First-principles data

Formula & Space group & System & Functional & ⁶⁹Ga quadrupole coupling constant [MHz] & Voronoi atomic spin population ρ [electrons] \\
\hline
beta-Ga2O3 & C2/m & Li on Ga's site next to Ti on Ga's site, charge +1, spin 1, on the Ga site with 4 O at a mean 1.84 Å and the Ga site with 6 O at a mean 2.00 Å, about C1 symmetry, nucleus: Ga with 4 O at 1.82 to 1.89 Å, 4.73 Å from the atom with the most spin & PBEsol on HSE06 geometries & 16.7 & -0.004 \\